When a 2D form of ordered Hf0.75Ti0.25S0.25Se1.75 (space group Cm) (2 monolayers) is calculated with PBE, the ionization potential is 5.54 eV.
When Cd substituting for In (CdIn) (site 2 of 2) in GaIn2Sb3 (space group P3m1) (substituted fraction x = 1/8) is calculated with r²SCAN, the lattice constant a is 4.519 Å, the lattice constant c is 11.18 Å, the mean distance from the doped site to its 4 nearest neighbours is 2.779 Å and the change in volume per atom is -0.857 %.
When As2CaGaLi (11-20) (space group P3m1) (6.2 Å thick film) is calculated with PBEsol, the electron affinity is 3.68 eV.
We ran PBE on a neutral Nb-on-Fe antisite defect (NbFe) in Fe4NbZr (space group F-43m) (simulation box of 24 atoms) (remark: doubtful) and found that its net spin moment of the cell is 19.99 μB.